Calculated properties

Q: What does DFT-r2SCAN give for a neutral Co vacancy (site 3 of 3) in CrCo7 (space group P-6m2) (24-atom cell)?
A: The near-Fermi-level density of states (DOS, window half-width ≈ 0.4 eV) is 0.948 states/eV per atom, the spin polarisation near the Fermi level is -35.84 %, the total magnetization of the cell is 44.95 μB and the largest local magnetic moment (spin contribution) is 2.959 μB.

Task: estimate the DFT-r2SCAN result for Ca2NiAgC (space group P4/mmm).
Answer: near-Fermi-level density of states (DOS, window half-width ≈ 0.4 eV) 0.357 states/eV per atom

Q: What does rev-vdW-DF2 give for the neutral Po self-interstitial in lanthanum polonide (LaPo) (space group Fm-3m, no. 225) (supercell of 32 atoms)?
A: The near-Fermi-level density of states (DOS, window half-width ≈ 0.4 eV) is 0.665 states/eV per atom.

Q: What does BEEF-vdW give for Ni substituting for Rh (14-fold site) in Hf4Rh3Zn (space group I4/mmm) (1 in 12)?
A: The near-Fermi-level density of states (DOS, window half-width ≈ 0.4 eV) is 0.740 states/eV per atom.

Task: estimate the optB88-vdW result for a Pb dopant on an Al site in B2 cobalt aluminide (space group Pm-3m, no. 221) (sublattice concentration 1/16).
Answer: near-Fermi-level density of states (DOS, window half-width ≈ 0.4 eV) 0.590 states/eV per atom

Q: What does DFT-PBEsol give for Cl substituting for Te in a sheet of Sc2PTe2 (12.5% Cl)?
A: The near-Fermi-level density of states (DOS, window half-width ≈ 0.4 eV) is 0.436 states/eV per atom.

Task: estimate the DFT-r2SCAN result for CaInMg (space group P31m, no. 157).
Answer: near-Fermi-level density of states (DOS, window half-width ≈ 0.4 eV) 0.537 states/eV per atom

Task: estimate the r2SCAN+SOC result for an As dopant on a S site (next to 2 Sn and 1 Zr) in ordered Zr0.5Ti0.5SnS4 (space group P2/m, no. 10) (sublattice concentration 1/16).
Answer: near-Fermi-level density of states (DOS, window half-width ≈ 0.4 eV) 0.240 states/eV per atom

Task: estimate the MS0 result for AgCa2CuLa2Pd2 (space group Cm, no. 8).
Answer: near-Fermi-level density of states (DOS, window half-width ≈ 0.4 eV) 0.646 states/eV per atom

Task: estimate the DFT-HSE06 result for the neutral O vacancy (site 2 of 2) in CaO8Ti4 (space group R-3m, no. 166) (supercell of 26 atoms).
Answer: near-Fermi-level density of states (DOS, window half-width ≈ 0.4 eV) 0.243 states/eV per atom

Q: What does HISS give for a neutral Au-on-In antisite (4-fold site) in In2CuAu3Sn3 (space group P3m1) (36-atom cell)?
A: The near-Fermi-level density of states (DOS, window half-width ≈ 0.4 eV) is 0.304 states/eV per atom.

Task: estimate the SCAN+rVV10 result for BaMgSr2 (space group C2/m, no. 12).
Answer: near-Fermi-level density of states (DOS, window half-width ≈ 0.4 eV) 1.095 states/eV per atom